compound; symmetry; theory; electronic relative permittivity εel provided to AMSET
ScInO3; R-3; perturbation theory (r2SCAN); 4.3